First-principles data

Crystal, Space group, System, Functional, Result
NbW, Cmmm, -, "Eliashberg theory (on r²SCAN's linear response, with PBEsol's spin-orbit correction)", "Sommerfeld coefficient γ in r2SCAN, with any correction for spin-orbit coupling 3.33 mJ/(mol K²); superconducting temperature by anisotropic Eliashberg theory in r2SCAN, with any correction for spin-orbit coupling 0.0 K; electron-phonon coupling λ in r2SCAN, with any correction for spin-orbit coupling 0.29; superconducting temperature by isotropic Eliashberg theory in r2SCAN, with any correction for spin-orbit coupling 0.0 K; product of λ and the phonons' mean square energy 140 meV²; logarithmic mean energy of the phonons that couple in r2SCAN, with any correction for spin-orbit coupling 19.1 meV"
Sr3Ir4Ga4, I-43m, -, "Eliashberg theory (on r²SCAN's linear response, with PBEsol's spin-orbit correction)", "Sommerfeld coefficient γ in r2SCAN, with any correction for spin-orbit coupling 19.28 mJ/(mol K²); electron-phonon coupling λ in r2SCAN, with any correction for spin-orbit coupling 0.42; London penetration depth without defects in r2SCAN, with any correction for spin-orbit coupling 114 nm; product of λ and the phonons' mean square energy 88 meV²; logarithmic mean energy of the phonons that couple in r2SCAN, with any correction for spin-orbit coupling 12.0 meV"
Ga3S4, Fd-3m, -, r²SCAN with the coupling to phonons, "Sommerfeld coefficient γ in r2SCAN, with any correction for spin-orbit coupling 6.12 mJ/(mol K²)"
Zr5O2, C2/c, -, r²SCAN with the coupling to phonons, "Sommerfeld coefficient γ in r2SCAN, with any correction for spin-orbit coupling 7.18 mJ/(mol K²)"
Rb2Sb3Te6, C2/m, -, "Eliashberg theory (on r²SCAN's linear response, with PBEsol's spin-orbit correction)", "Sommerfeld coefficient γ in r2SCAN, with any correction for spin-orbit coupling 16.17 mJ/(mol K²); superconducting temperature by anisotropic Eliashberg theory in r2SCAN, with any correction for spin-orbit coupling 0.0 K; electron-phonon coupling λ 0.38; superconducting temperature by isotropic Eliashberg theory 0.0 K; product of λ and the phonons' mean square energy in r2SCAN, with any correction for spin-orbit coupling 33 meV²; logarithmic mean energy of the phonons that couple in r2SCAN, with any correction for spin-orbit coupling 7.2 meV"
CaRuB, P4/nmm, -, r²SCAN with the coupling to phonons, "Sommerfeld coefficient γ in r2SCAN, with any correction for spin-orbit coupling 5.70 mJ/(mol K²)"
WAs2, C2/m, -, "Eliashberg theory (on r²SCAN's linear response, with PBEsol's spin-orbit correction)", "Sommerfeld coefficient γ in r2SCAN, with any correction for spin-orbit coupling 3.54 mJ/(mol K²); superconducting temperature by anisotropic Eliashberg theory in r2SCAN, with any correction for spin-orbit coupling 1.7 K; electron-phonon coupling λ 0.53; superconducting temperature by isotropic Eliashberg theory 1.5 K; spread of the superconducting gap over the Fermi surface in r2SCAN, with any correction for spin-orbit coupling 60 %; London penetration depth without defects in r2SCAN, with any correction for spin-orbit coupling 88 nm"
BaNb7O9, P4/mmm, -, r²SCAN with the coupling to phonons, "Sommerfeld coefficient γ in r2SCAN, with any correction for spin-orbit coupling 10.58 mJ/(mol K²)"
Ta2V3Si, P63/mmc, -, "Eliashberg theory (on r²SCAN's linear response, with PBEsol's spin-orbit correction)", "Sommerfeld coefficient γ in r2SCAN, with any correction for spin-orbit coupling 23.43 mJ/(mol K²); superconducting temperature by anisotropic Eliashberg theory in r2SCAN, with any correction for spin-orbit coupling 10.0 K; electron-phonon coupling λ 0.87; superconducting temperature by isotropic Eliashberg theory in r2SCAN, with any correction for spin-orbit coupling 9.7 K; spread of the superconducting gap over the Fermi surface in r2SCAN, with any correction for spin-orbit coupling 31 %; London penetration depth without defects in r2SCAN, with any correction for spin-orbit coupling 84 nm"
Ca4Rh3, C2/c, -, r²SCAN with the coupling to phonons, "Sommerfeld coefficient γ in r2SCAN, with any correction for spin-orbit coupling 16.77 mJ/(mol K²)"
DyNiZn, P-62m, -, r²SCAN with the coupling to phonons, "Sommerfeld coefficient γ in r2SCAN, with any correction for spin-orbit coupling 8.57 mJ/(mol K²)"
Tl12As, Im-3, -, "Eliashberg theory (on r²SCAN's linear response, with PBEsol's spin-orbit correction)", "Sommerfeld coefficient γ in r2SCAN, with any correction for spin-orbit coupling 57.75 mJ/(mol K²); superconducting temperature by anisotropic Eliashberg theory in r2SCAN, with any correction for spin-orbit coupling 7.3 K; electron-phonon coupling λ 2.62; superconducting temperature by isotropic Eliashberg theory in r2SCAN, with any correction for spin-orbit coupling 7.2 K; spread of the superconducting gap over the Fermi surface in r2SCAN, with any correction for spin-orbit coupling 20 %; London penetration depth without defects in r2SCAN, with any correction for spin-orbit coupling 118 nm"
HfTi3C4, Pm-3m, -, "Eliashberg theory (on r²SCAN's linear response, with PBEsol's spin-orbit correction)", "Sommerfeld coefficient γ in r2SCAN, with any correction for spin-orbit coupling 2.77 mJ/(mol K²); superconducting temperature by anisotropic Eliashberg theory in r2SCAN, with any correction for spin-orbit coupling 0.0 K; electron-phonon coupling λ 0.21; superconducting temperature by isotropic Eliashberg theory 0.0 K; product of λ and the phonons' mean square energy in r2SCAN, with any correction for spin-orbit coupling 594 meV²; logarithmic mean energy of the phonons that couple in r2SCAN, with any correction for spin-orbit coupling 44.1 meV"
TiNb3C4, Cmmm, -, r²SCAN with the coupling to phonons, "Sommerfeld coefficient γ in r2SCAN, with any correction for spin-orbit coupling 11.27 mJ/(mol K²)"
Y4ThN4, I4/m, -, "Eliashberg theory (on r²SCAN's linear response, with PBEsol's spin-orbit correction)", "Sommerfeld coefficient γ in r2SCAN, with any correction for spin-orbit coupling 13.18 mJ/(mol K²); superconducting temperature by anisotropic Eliashberg theory in r2SCAN, with any correction for spin-orbit coupling 1.6 K; electron-phonon coupling λ 0.43; superconducting temperature by isotropic Eliashberg theory in r2SCAN, with any correction for spin-orbit coupling 0.8 K; London penetration depth without defects in r2SCAN, with any correction for spin-orbit coupling 68 nm; coherence length without defects in r2SCAN, with any correction for spin-orbit coupling 523 nm"
Sr2Ir2In, C2/c, -, "Eliashberg theory (on r²SCAN's linear response, with PBEsol's spin-orbit correction)", "Sommerfeld coefficient γ in r2SCAN, with any correction for spin-orbit coupling 12.01 mJ/(mol K²); superconducting temperature by anisotropic Eliashberg theory in r2SCAN, with any correction for spin-orbit coupling 0.4 K; electron-phonon coupling λ 0.43; London penetration depth without defects in r2SCAN, with any correction for spin-orbit coupling 113 nm; product of λ and the phonons' mean square energy in r2SCAN, with any correction for spin-orbit coupling 57 meV²; logarithmic mean energy of the phonons that couple in r2SCAN, with any correction for spin-orbit coupling 9.5 meV"
BaCuGa, P213, -, r²SCAN with the coupling to phonons, "Sommerfeld coefficient γ in r2SCAN, with any correction for spin-orbit coupling 1.73 mJ/(mol K²)"
HfZr5N4, C2/m, -, "Eliashberg theory (on r²SCAN's linear response, with PBEsol's spin-orbit correction)", "Sommerfeld coefficient γ in r2SCAN, with any correction for spin-orbit coupling 16.91 mJ/(mol K²); superconducting temperature by anisotropic Eliashberg theory in r2SCAN, with any correction for spin-orbit coupling 3.5 K; electron-phonon coupling λ 0.59; superconducting temperature by isotropic Eliashberg theory 3.4 K; spread of the superconducting gap over the Fermi surface in r2SCAN, with any correction for spin-orbit coupling 44 %; London penetration depth without defects in r2SCAN, with any correction for spin-orbit coupling 74 nm"
WMoB2, Amm2, -, "Eliashberg theory (on r²SCAN's linear response, with PBEsol's spin-orbit correction)", "Sommerfeld coefficient γ in r2SCAN, with any correction for spin-orbit coupling 6.18 mJ/(mol K²); superconducting temperature by anisotropic Eliashberg theory in r2SCAN, with any correction for spin-orbit coupling 5.5 K; electron-phonon coupling λ 0.62; superconducting temperature by isotropic Eliashberg theory in r2SCAN, with any correction for spin-orbit coupling 5.1 K; spread of the superconducting gap over the Fermi surface in r2SCAN, with any correction for spin-orbit coupling 51 %; London penetration depth without defects in r2SCAN, with any correction for spin-orbit coupling 36 nm"
Ni3RuSi2, Pmc21, -, r²SCAN with the coupling to phonons, "Sommerfeld coefficient γ in r2SCAN, with any correction for spin-orbit coupling 6.33 mJ/(mol K²)"
Nb2MoOs, Fm-3m, -, "Eliashberg theory (on r²SCAN's linear response, with PBEsol's spin-orbit correction)", "Sommerfeld coefficient γ in r2SCAN, with any correction for spin-orbit coupling 4.14 mJ/(mol K²); superconducting temperature by anisotropic Eliashberg theory in r2SCAN, with any correction for spin-orbit coupling 0.0 K; electron-phonon coupling λ in r2SCAN, with any correction for spin-orbit coupling 0.22; superconducting temperature by isotropic Eliashberg theory in r2SCAN, with any correction for spin-orbit coupling 0.0 K; product of λ and the phonons' mean square energy 137 meV²; logarithmic mean energy of the phonons that couple in r2SCAN, with any correction for spin-orbit coupling 22.9 meV"
CaMg8, I4/mmm, -, r²SCAN with the coupling to phonons, "Sommerfeld coefficient γ in r2SCAN, with any correction for spin-orbit coupling 12.44 mJ/(mol K²)"
Nb3S2, I4/mmm, -, r²SCAN with the coupling to phonons, "Sommerfeld coefficient γ in r2SCAN, with any correction for spin-orbit coupling 7.12 mJ/(mol K²)"
Sc2Ni3Be, R-3m, spin-orbit: if heavy, r²SCAN with the coupling to phonons, "Sommerfeld coefficient γ in r2SCAN, with any correction for spin-orbit coupling 10.24 mJ/(mol K²)"